Simulation summary

| crystal | space group | method | rigidity modulus [GPa] | Young's modulus E [GPa] | Poisson's coefficient ν | D_calc [g/cc] | bulk modulus −V(∂P/∂V) [GPa] | elastic anisotropy (universal index) |
|---|---|---|---|---|---|---|---|---|
| Sr₃Ir₄In₄ intermetallic | I4̄3m | r2SCAN | 36.6 | 96.9 | 0.32 | 9.13 | 92.1 | 0.29 |